First-principles data

Compound, Symmetry, Theory, Result
Sc2CuAl9, P4/mmm, r2SCAN meta-GGA, mean net atomic charge of Sc from Bader analysis 1.26 e; mean net atomic charge of Cu from Bader analysis -0.81 e; mean net atomic charge of Al from Bader analysis -0.19 e
intermetallic La2Pt4ZnGa3, No. 115, r2SCAN meta-GGA, maximum ρλ over the transport axes 27.3 ×10⁻¹⁶ Ω m²
intermetallic TiTaCo2, No. 123, r2SCAN meta-GGA, number of 3d electrons per titanium atom in filled states 2.9; Ti 3d-band center vs. E_F (occupied states) -2.23 eV; number of 5d electrons per tantalum atom in filled states 4.2; Ta 5d-band center vs. E_F (occupied states) -2.69 eV; number of 3d electrons per cobalt atom in filled states 7.7; Co 3d-band center vs. E_F (occupied states) -2.70 eV
Zn2InPN4, No. 31, r2SCAN meta-GGA, "hole effective mass along a 0.55 m_0; b-axis hole mass m_h,b 2.6 m_0; hole effective mass along c 3.3 m_0"
calcium silver tin sulfide (CaAg2SnS4), No. 121, r²SCAN+rVV10, bandgap pressure coefficient α_P -13.8 meV/GPa; calculated volume deformation potential of the band gap a_V 0.58 eV; bulk modulus 42.3 GPa
intermetallic Sc2VCo3, No. 166, r2SCAN meta-GGA, magnetic moment 0.00 μB/atom
CeBi2O4Br, No. 123, r²SCAN+U, cell volume per atom 18.2 Å3/atom
aluminum vanadium telluride (AlV4Te8), No. 216, r²SCAN+rVV10, net spin magnetisation including spin-orbit coupling 7.11 μB per formula unit